Computed values

Formula & Space group & System & Theory & Remark & Result \\
\hline
α-cristobalite SiO2(101) with 4.9 single silanols per nm² & - & band of the scissor of CH2 bonded to C and Si (one mode per cell) at the reacting site after the step O-H* + Si(nPr)(OMe)3 → O-Si(nPr)(OMe)2* + MeOH, 1.6 nm² cell & GGA-PBEsol & such values missed their lab check in r2SCAN+rVV10; the product may have lower forms & wave number (harmonic) 1365 cm^-1 \\
4H-silicon carbide & - & O$_{\mathrm{i}}$-N$_{\mathrm{i}}$ complex, 4H polytype, charge -1, Cs symmetry, local vibrational mode: the 4th highest of 5, mostly of atoms other than the defect's N and O & r²SCAN & may lie within the host's longitudinal optical band & wave number within the harmonic approximation 1004 cm^-1; wavenumber ν̃ in the harmonic approximation (C-13 rather than C-12 at a site 1.42 Å away from the defect's N) 975 cm^-1 \\
otherwise hydrogen-covered silicon (110) face & - & band of the scissor of SiH2 bonded to two Si (one mode per cell) at the reacting site before the step Si2H5* → SiH* + SiH4(g) (at two bonded surface atoms (Si-Si2H5 and Si-H)), supercell cross-section 1.3 nm² & r2SCAN+rVV10 & - & wave number (harmonic) 911 cm^-1; harmonic vibrational frequency upon H-to-D isotopic substitution 662 cm^-1 \\
hydroxylated monoclinic HfO$_2$($\bar{1}$11) with terminal and bridging OH densities of 2.3 and 2.3 nm⁻² respectively & - & band of the bend of OH bonded to two Hf (mixed with the skeletal bend at OH bonded to two Hf; symmetric Hf-O stretch of OH bonded to two Hf; the 5th highest in wavenumber of 5 such; 2 modes per cell) at the reacting site after the step O-H* + HfBr4 → O-HfBr3* + HBr, supercell cross-section 1.3 nm² & GGA-PBEsol & such values missed their lab check in r2SCAN+rVV10; the product may have lower forms; less sure, as it couples to atoms that were held & ω$_{harm}$ (intensity-weighted mean) 480 cm^-1 \\
monoclinic IGZO & P2/m, monoclinic & H$_{\mathrm{i}}$-Zn$_{\mathrm{Ga}}$ complex, Ga and Zn ordered in rows, charge 0, Cs symmetry, local vibrational mode: the 3rd highest of 3, a bend or wag of H across its bond to O & RPBE at r2SCAN's lattice & - & wave number within the harmonic approximation 811 cm^-1 \\
otherwise hydrogen-covered germanium (110) face & - & band of the symmetric C-H stretch of CH3 bonded to Si (one mode per cell) at the reacting site after the step SiH3CH3(g) → SiH2CH3* + H* (at two bonded surface atoms (bare Ge and bare Ge)), supercell cross-section 1.4 nm² & rev-vdW-DF2 & the product may have lower forms & wave number (harmonic) 2939 cm^-1 \\
hydroxylated α-Al2O3(0001), with 15.3 bridging OH per nm² & - & band of the bend of CH bonded to two C (mixed with the skeletal bend at CH bonded to two C and Hf; the 4th highest in wavenumber of 7 such; one mode per cell) at the reacting site after the step O-H* + Hf(MeCp)2Me(OMe) → O-Hf(MeCp)2(OMe)* + CH4, 1.4 nm² cell & rev-vdW-DF2 & such values missed their lab check in r2SCAN+rVV10; the product may have lower forms & wave number (harmonic) 931 cm^-1 \\
gaseous InH2⁺ & - & singlet, cation of: indium dihydride & ωB97X-D3(BJ) & - & harmonic normal-mode frequency no. 1 of 4 counted from the lowest 656 cm^-1; harmonic normal-mode frequency no. 2 of 4 counted from the lowest 656 cm^-1; harmonic normal-mode frequency no. 3 of 4 counted from the lowest 2032 cm^-1; harmonic normal-mode frequency no. 4 of 4 counted from the lowest 2095 cm^-1 \\
beta-Si3N4 & P63/m & C on Si's site next to Mg on Si's site, charge 0, C1 symmetry, local vibrational mode: the highest of 4 found about its light atoms, mainly a stretch of N-C & PBEsol at r2SCAN's lattice & further local modes may be missing & wave number within the harmonic approximation 1458 cm^-1 \\
gallium(III) nitride & - & H$_{\mathrm{i}}$-F$_{\mathrm{i}}$ complex, charge 0, Cs symmetry, local vibrational mode: the 3rd highest of 8, a bend or wag of H across its bond to N & HSE06 at r2SCAN's lattice & may lie within the host's longitudinal optical band & wave number within the harmonic approximation 797 cm^-1 \\
dimerized 2×1 (100) surface of Si$_{0.5}$Ge$_{0.5}$ with one hydrogen atom chemisorbed on each dimer atom & - & band of the symmetric C-H stretch of CH3 bonded to Si (3 modes per cell) at the reacting site after the step Si-H* + SiMe3(NMe2) → Si-SiMe3* + HNMe2, supercell cross-section 1.2 nm² & GGA-PBEsol & one random arrangement of the alloy; the product may have lower forms & ω$_{harm}$ (intensity-weighted mean) 2942 cm^-1 \\
uncovered (0001) face of ruthenium & - & band of the up-and-down vibration of H bonded to three Ru (one mode per cell) at the reacting site before the step F* + H* → HF (earlier: HF dissociates at a bond to H), supercell cross-section 1.0 nm² & r2SCAN+rVV10 & such values missed their lab check in r2SCAN+rVV10 & wave number (harmonic) 1124 cm^-1; harmonic vibrational frequency upon H-to-D isotopic substitution 795 cm^-1 \\